rhombohedral BiSb3Te6 [R3m], -0.5% isotropic strain within the (0001) plane by PBE+D3(BJ) -> lattice parameter a 4.280 angstrom, unit-cell parameter c 60.20 angstrom, ρ_calc 6.991 g cm⁻³, average distance from each atom to its closest neighbor 3.044 angstrom, shortest center-to-vertex distance in the Bi coordination polyhedron 3.055 angstrom, first-shell Bi bond distance (max.) 3.228 angstrom
trigonal CdZnS2 [P3m1], -1.5% isotropic strain within the (0001) plane by r2SCAN meta-GGA -> ΔE vs. the undeformed cell 3.651 meV atom⁻¹, mean biaxial stress (tension positive) -1.774 GPa
rhombohedral Li4CaMgSi2 [R3m], +2% biaxial strain in (0001), no Poisson relaxation by r2SCAN meta-GGA (remark: doubtful: the gap is so narrow that the bands may be crossed or inverted) -> computed smallest direct gap 0.771 eV
Hf2ZrNbO8 [P-4m2], -0.5% biaxial strain in the (110) plane by DFT (PBEsol) -> perpendicular strain ε_⊥ along the (110) normal 0.245 %